Computed values

At the r2SCAN+rVV10 level, a surface Hf atom (bonded to 6 O, and to N of the adsorbate; 0.8 Å below the adsorbate-free surface's top heavy atom; one of 2 alike) beside intact adsorbed Ta(NMe2)5 on bare monoclinic HfO2(-111) (coverage 0.76 per nm²) (remark: partly dissociated, with a bond stretched by over 18%) shows a shortest bond length Hf-O of 2.10 Å, a longest bond length Hf-O of 2.19 Å and a bond length Hf-N (to the adsorbate) of 2.31 Å.